Simulation summary

- beta′-MoO3: DFT (r2SCAN) electron effective mass for density of states calculations 1.3 m_e, CB effective density of states at 300 K 3.9e+19 cm⁻³, splitting between the lowest and second-lowest conduction bands 0.00 eV, mh* 2.7 m_e, mdh* 7.3 m_e, NV (300 K) 4.9e+20 cm⁻³
- YZn5 (space group P6/mmm, no. 191): DFT (r2SCAN) ħω_p 5.95 eV, vF,rms 7.86 ×10⁵ m/s, electrical resistivity times electron MFP 11.5 ×10⁻¹⁶ Ω m², min. plasma freq. 5.19 eV, plasma frequency along the direction where it is highest 6.30 eV, resistivity scaling figure of merit ρλ for the best axis 10.4 ×10⁻¹⁶ Ω m²
- Cs2TeF7 (space group C2/c, no. 15): DFT (r2SCAN) principal component of the electric field gradient at the cesium site 4.07 ×10²¹ V/m², Cs-site field-gradient asymmetry parameter 0.69, Cs quadrupolar coupling constant CQ (absolute value) 0.338 MHz, highest ν_NQR(Cs) 0.069 MHz, principal component of the electric field gradient at the tellurium site 4.96 ×10²¹ V/m², Te-site field-gradient asymmetry parameter 0.57
- C10H17BN4O5 (space group P2_1, no. 4): r²SCAN+rVV10 principal component of the electric field gradient at the boron site 1.60 ×10²¹ V/m², B-site field-gradient asymmetry parameter 0.92, B quadrupolar coupling constant CQ (absolute value) 1.57 MHz, highest ν_NQR(B) 0.890 MHz
- WNiP2 (space group P6_3/mmc, no. 194): hybrid DFT (HSE06) bandgap calculated with spin–orbit coupling (SOC) 0.00 eV
- K4BiPu3O12 (space group I4/mmm, no. 139): DFT (r2SCAN) NV (300 K) 2.7e+20 cm⁻³, splitting between the top valence band and the next same-spin band 0.27 eV, magnitude of the VBM offset between spin channels 0.61 eV
- Y2Ir2Ge (space group C2/c, no. 15): DFT (r2SCAN) ε″ (interband, 3 eV) 14, ε″ (interband, 5 eV) 8.6
- AcMoO4 (space group I4_1/a, no. 88): r²SCAN+U E above hull 15 meV atom⁻¹, density 6.97 g/cm^3, formation enthalpy with spin-orbit coupling -2.848 eV atom⁻¹